{"formula": "cubic SrTiO₃", "sg": "Pm-3m", "case": "N_O center, 1 in 24", "xc": "PBEsol", "net spin magnetic moment per cell [Bohr magnetons]": 1, "highest spin moment of any atom [Bohr magnetons]": 0.437}
{"formula": "ScGaP₂O₈", "sg": "P-4", "xc": "SevenNet-l3i5 (machine-learned potential)", "arithmetic mean of the Voigt and Reuss shear moduli [GPa]": 14.09, "polycrystalline Young's modulus (Hill) [GPa]": 33.76, "highest zone-center phonon frequency of the computed cell [cm⁻¹]": 1135, "isotropic Poisson ratio (VRH)": 0.198, "longitudinal sound velocity vl (polycrystalline) [km/s]": 4.000, "isotropic aggregate VS [km/s]": 2.454}
{"formula": "HfSiO", "sg": "P4/nmm", "case": "(100) surface, 8.2 Å film", "xc": "PBEsol", "remark": "doubtful", "electronic DOS in a window of about ±0.2 eV centered on the Fermi energy [states/eV per atom]": 0.345}
{"formula": "Cu2ZnSnS4", "sg": "I-4", "case": "Cd substituting for Zn, 1 in 4", "xc": "vdW-DF2", "remark": "doubtful: it includes the strain energy of another functional's geometry", "substitution energy E_sub [eV]": 0.60}
{"formula": "NbFeSb", "sg": "F-43m", "case": "(110) surface plane, 4.2 Å film", "xc": "SevenNet-0 (machine-learned potential)", "surface energy [J/m^2]": 1.43}
{"formula": "CdCl₂", "sg": "R-3m", "case": "two-dimensional (2D) nanosheet, 4 layers", "xc": "LDA", "E_vac − E_VBM [eV]": 8.10}
{"formula": "Sn2Ge6S3Se5", "case": "sheet", "xc": "PBEsol", "directionally averaged hole effective mass (harmonic mean) [m_0]": 0.367}
{"formula": "InI", "case": "sheet", "xc": "HSE06", "E_vac − E_VBM [eV]": 5.24}